{"formula": "bare copper(111)", "case": "reaction [C2H5S]* + Ru(tmm)(CO)3 → [C2H5S]Ru(tmm)(CO)2* + CO (Ru(tmm)(CO)3 = tricarbonyl(trimethylenemethane)ruthenium) at a full inhibitor layer of ethanethiol (bound by EtSH → C2H5S* + ½ H2; 6.1 per nm²), less one molecule per cell,, supercell area of 1.48 nm²", "xc": "rev-vdW-DF2//r2SCAN+rVV10", "remark": "not checked against measurements", "reaction energy to the adsorbed products, relative to the separated reactants [eV]": 1.17, "overall energy change of reaction from isolated reactants to isolated products [eV]": 1.24}
{"formula": "an isolated pair of neutral Cu and Cs atoms", "case": "lowest electronic state found, relative to the separate atoms", "xc": "scalar-relativistic r2SCAN", "remark": "not checked against measurements; the basis may hold a barely bound electron too tightly", "interatomic potential at 0.4 Å [eV]": 4516.7}
{"formula": "melt-quenched amorphous InGaZnO4 (quench rate 270 K/ps)", "case": "Zn atom (bonded to 4 O; 3.04 Å from the defect) at an O vacancy (charge +2; the missing O was bonded to 1 Ga and 2 Zn; nearest metals Ga at 2.0 Å, Ga at 3.0 Å, Zn at 3.0 Å, Zn at 3.0 Å and Ga at 3.1 Å)", "xc": "LAK on r2SCAN geometries", "remark": "such values missed their lab check; a learned potential made the glass; includes a lasting rearrangement of the glass", "⁶⁷Zn NQCC (C_Q) [MHz]": 23.0}
{"formula": "gaseous MoCpH(CO)2", "case": "name: dicarbonyl(cyclopentadienyl)hydridomolybdenum", "xc": "ωB97X-D3(BJ)", "remark": "a ground state's spin is unsure", "angle between the Mo–Cp centroid vector and the Mo–H bond [degrees]": 106}
{"formula": "amorphous In-Ga-Zn-O (In:Ga:Zn = 1:4:1)", "case": "O atom (bonded to 1 Ga and 2 Zn at 1.80 to 1.99 Å), melt-quench model no. 2, without defects", "xc": "HSE06 on r2SCAN geometries", "remark": "such values missed their lab check; a learned potential made the glass", "¹⁷O QCC (C_Q) [MHz]": 3.79}
{"formula": "short-circuited Cu(111)/wurtzite Al0.86Sc0.14N(0001)/Cu(111) capacitor", "case": "8 cation planes thick, ordered alloy with zigzag chains of the rarer cation, fcc Cu strained to fit the film, abrupt single-domain model, at the interface that the polarization points toward", "xc": "r2SCAN+rVV10", "remark": "not checked against measurements", "interlayer spacing between the last cation layer of the film and the first electrode layer [Å]": 2.39, "corrugation of the electrode plane nearest the film [Å]": 0.46, "net Bader charge on the half of the electrode adjacent to the interface [e/nm²]": -5.03, "mean Bader charge q_Bader of the film's outermost N [e]": -2.32, "signed distance from the film's outermost cation plane to its outermost nitrogen atom (outward positive) [Å]": -0.53}
{"formula": "amorphous SiO2 surface bearing 4.1 OH groups per nm²", "case": "reaction O-H* + Si2Cl6 → O-Si(SiCl3)Cl2* + HCl, supercell area of 1.45 nm²", "xc": "ωB97M-V//r2SCAN+rVV10 with a CCSD(T) cluster correction", "remark": "r2SCAN+rVV10 missed its lab check on barriers; one patch of a glass that a learned potential made; the saddle may be that of another motion; the slab has a lower form", "apparent activation energy relative to the separated reactants [eV]": 0.14}
{"formula": "CH3CH2O adsorbed on Ru(0001) precovered with 1.3 PhEt per nm²", "case": "1.59 nm² cell, PhEt: ethylbenzene", "xc": "optB88-vdW//rev-vdW-DF2", "remark": "the same calculation in rev-vdW-DF2 missed its lab check on clean surfaces; the clean surface's cell may differ in width", "adsorption energy difference from the bare surface (positive if weaker) [eV]": 0.15}